{"compound": "Ge2Se3", "space_group": "P63/mmc", "method": "vdW-DF-cx", "total magnetic moment per atom [μ_B/atom]": 0.0}
{"compound": "BeGa2O4", "space_group": "Pnma", "method": "r2SCAN", "D_calc [g/cc]": 5.59, "formation energy with respect to competing phases [meV/atom]": 7, "cohesion energy [eV/atom]": 5.31}
{"compound": "AgAlTe3", "space_group": "Pnma", "method": "r2SCAN", "theoretical band gap [eV]": 0.2}
{"compound": "NiCo2(PO4)2", "space_group": "C2/m", "method": "r2SCAN+U", "G [GPa]": 75, "Young's modulus [GPa]": 195}
{"compound": "MoO3", "space_group": "C2", "method": "r2SCAN+U", "G [GPa]": 38, "Young's modulus [GPa]": 81}
{"compound": "(110)-oriented KNbO2F2 surface", "space_group": "Pbcm", "method": "r2SCAN", "γ_surf [J m⁻²]": 0.4}
{"compound": "Ba2PbTiO6", "space_group": "P63/mmc", "method": "r2SCAN", "volume per atom [Å^3/atom]": 15}
{"compound": "SrIr2As2", "space_group": "P4/nmm", "system": "(102) surface", "method": "r2SCAN", "γ_surf [J m⁻²]": 0.7}
{"compound": "CrZrV2O6", "space_group": "R3", "method": "HSE06", "theoretical band gap [eV]": 1.1}
{"compound": "Zr3B4N", "space_group": "R-3m", "method": "r2SCAN", "formation enthalpy [eV/atom]": -1.3}
{"compound": "GeSe", "space_group": "R3m", "method": "r2SCAN", "total magnetic moment per atom [μ_B/atom]": 0.0}
{"compound": "Cu3VSe4", "space_group": "P-43m", "system": "temperature: 300, grain: 50", "method": "Boltzmann equation in PET-MAD, on a structure that the potential relaxed and DFT didn't", "average lattice thermal conductivity at room temperature for a grain size of 50 nm (BTE, machine-learning potential) [W m-1 K-1]": 2.30}
{"compound": "PbMnVO5", "space_group": "Pbam", "method": "r2SCAN", "G [GPa]": 47, "Young's modulus [GPa]": 124}
{"compound": "Nb2CN", "space_group": "P63/mmc", "system": "spin-orbit: if heavy", "method": "linear response in r2SCAN", "electron-phonon coupling strength": 0.69}
{"compound": "La3YGa4O12", "space_group": "R32", "method": "a learned potential, harmonic, on a structure that the potential relaxed and DFT didn't", "MLIP-predicted lowest ω_opt(Γ) (< 0 if imaginary) [cm^-1]": -59, "highest Γ-point phonon frequency without LO-TO splitting (machine-learning potential) [cm^-1]": 749, "MLIP-predicted frequency of the softest cell-doubling mode (negative for an unstable mode) [cm^-1]": -41, "imaginary soft-mode frequency from an ML potential (most negative value, 0 if none) [cm^-1]": -59, "highest phonon frequency from a machine-learned interatomic potential [cm^-1]": 750}
{"compound": "GaP2", "space_group": "Cmc21", "method": "r2SCAN", "formation enthalpy [eV/atom]": -0.2}